First-principles data

compound, case, theory, remark, mean net Bader charge of Cr [e], mean net Bader charge of Hf [e], mean net Bader charge of Zr [e], mean net Bader charge of O [e]
monoclinic (P21/c) Hf0.5Zr0.5O2 with Cr on 18.8% of the cation sites and compensating vacancies on 4.69% of the O sites, "stress-free, one quasi-random Hf13Zr13Cr6O61 cell", r²SCAN+rVV10, "the atoms moved further after the cell was relaxed, which leaves some stress", 1.86, 2.71, 2.68, -1.33